Simulation summary

DFT-PBEsol gives a (100)-oriented orthorhombic SiGe surface (space group Pmma) (d_slab = 7.9 Å, hydrogen termination) an electron affinity (EA) of 3.39 eV.
DFT (LDA) predicts that the (11-20) surface of MgZnO2 (space group R3m) (9.8 Å film) has an electron affinity (EA) of 4.14 eV.
RPBE predicts that the (11-20) surface of Zn2SeTe (space group P3m1) (8.3 Å film) has an electron affinity (EA) of 3.43 eV.
DFT-PBE predicts that a (11-20)-oriented rhombohedral Na2TaNbO6 surface (space group R-3) (11.1 Å thick) has an electron affinity (EA) of 3.56 eV.
WC gives the (110) surface of ScInN2 (space group P4/mmm) (4.6 Å film) an electron affinity (EA) of 3.73 eV.
DFT-PBEsol predicts that a (110)-oriented beta-HgS surface (space group F-43m) (12.5 Å thick) has an electron affinity (EA) of 5.10 eV.
DFT-r2SCAN predicts that a film with its surfaces parallel to the (110) planes of CsI (~10 Å thick, outermost Cs replaced by Rb) has an electron affinity (EA) of 1.61 eV.
DFT-PBE gives a sheet of ScTeCl (under +1% of biaxial strain in its plane) (remark: doubtful) an electron affinity (EA) of 3.81 eV.
PBE0@PBE predicts that a nanosheet of rhombohedral GeI2 (space group R-3m) (thickness 1 layer) has an electron affinity (EA) of 3.07 eV.
DFT-PBE gives a (001) film of Na2CuInP2 (about 7 Å thick, with Li for the outermost Na) an electron affinity (EA) of 2.76 eV.
DFT (LDA) predicts that the (010) surface of Pb3S2Se (space group Immm) (12.0 Å film) has an electron affinity (EA) of 3.70 eV.
DFT (LDA) gives the (001) surface of Ge4Si (space group C2/m) (16.5 Å film, hydrogen-capped) an electron affinity (EA) of 3.86 eV.
DFT-PBEsol predicts that a (010)-oriented monoclinic Cd3HgZnTe5 surface (space group Cm) (6.8 Å thick) has an electron affinity (EA) of 3.80 eV.
r2SCAN+D4 gives a nanosheet of rhombohedral BiSbTe3 (space group R3m) (2L) (remark: doubtful) an electron affinity (EA) of 4.33 eV.
BLYP gives a (010)-oriented orthorhombic Na2MnCl4 surface (space group Pbam) (17.6 Å thick) an electron affinity (EA) of 3.03 eV.
r2SCAN+rVV10 predicts that a nanosheet of orthorhombic WMoSe4 (space group Pmma) (2L) has an electron affinity (EA) of 3.99 eV.